Calculated properties

atomic N adsorbed on the clean TaC(100) surface, θ = 0.78 nm⁻²
functional: r2SCAN+rVV10
shortest bond length between an N atom of the adsorbate and an Ta atom of the surface: 2.15 Å
shortest bond length between an N atom of the adsorbate and an C atom of the surface: 1.32 Å